First-principles data

| crystal | space group | case | theory | remark | result |
|---|---|---|---|---|---|
| Ni$_{12}$Ge$_{2}$AlSi | I4/mmm, tetragonal | - | DFT (PBE) | doubtful | electronic density of states near the Fermi level (within about 0.4 eV) 0.659 states/eV per atom; spin polarization P close to the Fermi level -7.03 % |
| Sn5GeSi2 | Cm | - | DFT (PBE) | - | electronic density of states near the Fermi level (within about 0.4 eV) 0.083 states/eV per atom; Ge$_{3}$Si–Sn$_{3}$Si mixing energy (R3m endmembers as reference) 6.488 meV per atom |
| Ti$_{3}$W$_{2}$Al$_{11}$ | P4mm, tetragonal | Sn$_{\mathrm{Al}}$ center (site 1 of 7), 4.55% Sn doping | DFT (PBEsol) | - | electronic density of states near the Fermi level (within about 0.4 eV) 0.442 states/eV per atom |
| CuCrTiS$_{4}$ | Imma, orthorhombic | - | DFT (PBEsol) | - | electronic density of states near the Fermi level (within about 0.4 eV) 0.322 states/eV per atom; spin polarization P close to the Fermi level 30.52 %; maximum site-projected spin moment 2.660 Bohr magnetons |
| TaW$_{3}$Se$_{4}$Te$_{4}$ | P3m1, trigonal | Te$_{\mathrm{Se}}^{0}$ center (site 1 of 4), 36-atom supercell | DFT-LDA | - | electronic density of states near the Fermi level (within about 0.4 eV) 0.238 states/eV per atom |
| In$_{2}$GaSb$_{3}$ | P3m1, trigonal | Vac$_{\mathrm{In}}^{0}$ center (site 1 of 2), 24-atom supercell | DFT (PBEsol) | - | electronic density of states near the Fermi level (within about 0.4 eV) 0.350 states/eV per atom |
| BiSb$_{3}$Te$_{6}$ | Cm, monoclinic | Vac$_{\mathrm{Sb}}^{0}$ center (site 2 of 3), 30-atom supercell | DFT (PBE) | - | electronic density of states near the Fermi level (within about 0.4 eV) 0.241 states/eV per atom |
| SiSn | Cm, monoclinic | Si$_{\mathrm{Sn}}^{0}$ center (site 3 of 5), 30-atom supercell | AM05 | - | electronic density of states near the Fermi level (within about 0.4 eV) 0.098 states/eV per atom |
| PtIrPd$_{2}$Ge$_{2}$Si$_{2}$ | Pm, monoclinic | - | WC | - | electronic density of states near the Fermi level (within about 0.4 eV) 0.251 states/eV per atom |
| Ti2Cu | I4/mmm | Au substituting for Cu, 11.1% Au | DFT (r2SCAN) | - | electronic density of states near the Fermi level (within about 0.4 eV) 0.650 states/eV per atom |
| Li | R-3m, rhombohedral | Vac$_{\mathrm{Li}}^{0}$ center, biaxially strained by +2% in the (111) plane, cell of 36 atoms | DFT-LDA | - | electronic density of states near the Fermi level (within about 0.4 eV) 0.457 states/eV per atom |
| In$_{2}$GaP$_{2}$Bi | P3m1, trigonal | Sn$_{\mathrm{Bi}}$ center, 1-in-4 replacement | vdW-DF-cx | - | electronic density of states near the Fermi level (within about 0.4 eV) 0.098 states/eV per atom |
| Cu$_{5}$AuSn$_{2}$ | Amm2, orthorhombic | Vac$_{\mathrm{Au}}^{0}$ center, 32-atom supercell | r2SCAN+SOC | - | electronic density of states near the Fermi level (within about 0.4 eV) 0.278 states/eV per atom |
| GeSi14C | P3m1 | neutral Si vacancy (site 6 of 14), 48-atom cell | DFT (PBEsol) | - | electronic density of states near the Fermi level (within about 0.4 eV) 0.142 states/eV per atom |
| ZrTiWSi$_{6}$ | P2, monoclinic | Vac$_{\mathrm{Si}}^{0}$ center (next to 9 Si, 1 Ti, 1 W and 3 Zr), 36-atom supercell | DFT (r2SCAN) | - | electronic density of states near the Fermi level (within about 0.4 eV) 0.340 states/eV per atom |
| VIr$_{3}$ | I4/mmm, tetragonal | - | r2SCAN+SOC | - | electronic density of states near the Fermi level (within about 0.4 eV) 0.738 states/eV per atom |